Computed values

[r2SCAN meta-GGA] La3CoRh (P21/m): plasma frequency = 2.18 eV, rms Fermi velocity = 2.57 ×10⁵ m/s, resistivity times mean free path = 28.8 ×10⁻¹⁶ Ω m², lowest plasma frequency = 1.93 eV, highest plasma frequency = 2.54 eV, resistivity times mean free path along best axis = 23.1 ×10⁻¹⁶ Ω m²
[r2SCAN + SOC] triclinic C24H36N2O6 (P-1, #2): r2SCAN gap with the coupling = 3.04 eV
[r2SCAN meta-GGA] orthorhombic intermetallic V5Mo6Mn (Immm, #71): nearest neighbours (Mo–Mn) = 2.62 Å, nearest neighbours (V–Mo) = 2.62 Å
[HSE06 hybrid DFT] triclinic CuAgI2Br6 (P-1, #2): calculated band gap = 0.56 eV
[r2SCAN meta-GGA] orthorhombic intermetallic Mn5Pd6Au (Immm, #71): electrons per atom (filled shells, Mn 3d) = 5.4, band centre from the Fermi level (filled shells, Mn 3d) = -3.37 eV, electrons per atom (filled shells, Pd 4d) = 9.4, band centre from the Fermi level (filled shells, Pd 4d) = -3.10 eV, electrons per atom (filled shells, Au 5d) = 9.7, band centre from the Fermi level (filled shells, Au 5d) = -4.63 eV
[r2SCAN+rVV10] hexagonal Ba2Sr3Sb3 (barium strontium antimonide) (P63/mcm, #193): plasma frequency = 0.77 eV, rms Fermi velocity = 2.51 ×10⁵ m/s, resistivity times mean free path = 220 ×10⁻¹⁶ Ω m², lowest plasma frequency = 0.47 eV, highest plasma frequency = 1.16 eV, resistivity times mean free path along best axis = 103 ×10⁻¹⁶ Ω m²
[r2SCAN meta-GGA] triclinic Bi7Ta3O18 (bismuth tantalum oxide) (P1, #1): electrons per atom (filled shells, Bi 6s) = 1.8, band centre from the valence band top (filled shells, Bi 6s) = -8.20 eV, electrons per atom (filled shells, Bi 6p) = 1.3, band centre from the valence band top (filled shells, Bi 6p) = -3.76 eV, electrons per atom (filled shells, Ta 5d) = 2.3, band centre from the valence band top (filled shells, Ta 5d) = -4.16 eV
[r2SCAN+U] orthorhombic MgMnSnO4 (magnesium manganese tin oxide) (Imma, #74): nearest neighbours (Sn–O) = 2.03 Å, nearest neighbours (Mn–O) = 2.06 Å, nearest neighbours (Mg–O) = 2.10 Å
[r2SCAN+U shifted to the HSE06 gap] trigonal CrHoTeO6 (P-31c, #163) (remark: 4f levels left out): onset of direct absorption at 1 per μm = 4.80 eV, calculated onset above band gap = 0.32 eV, onset of direct absorption at 10 per μm = 4.98 eV, direct absorption at 589 nm = 0.00 per μm, efficiency of an ideal solar cell 0.5 μm thick by direct absorption = 0.0 %
[r2SCAN meta-GGA] Nb2FeB2 (P4/mbm): volume = 11.4 Å³ per atom
[HSE06 hybrid DFT] triclinic Li4FeCrO6 (lithium iron chromium oxide) (P1, #1): calculated least direct gap = 2.35 eV
[r2SCAN meta-GGA] tetragonal intermetallic Ca2MgCu3Ga4 (P-4m2, #115): energy of formation = -0.32 eV per atom
[r2SCAN meta-GGA] monoclinic intermetallic Sr2PdAu (P21/m, #11): bulk modulus = 43 GPa
[r2SCAN meta-GGA] orthorhombic MoCo2B4 (molybdenum cobalt boride) (Immm, #71): permittivity at 633 nm (ε1) = 0.89, permittivity at 633 nm (ε2) = 27
[r2SCAN meta-GGA] monoclinic CsCOF3 (cesium trifluoromethoxide) (P21/c, #14): energy above hull = 0.0 meV/atom, cohesive energy = 4.45 eV/atom, density = 3.32 g/cm³
[r2SCAN+U] monoclinic FeTl2P2O6 (C2/m, #12): volume = 14.0 Å³ per atom